Calculated properties

[r²SCAN+D3(BJ)] tin tantalum selenide (Sn₂TaSe₆) in R-3: energy of formation = -0.57 eV/atom
[PET-MAD-S 1.6 (machine-learned potential)] Ti-V-Mo compound TiV₂Mo in Fm-3m: energy of formation = -0.07 eV/atom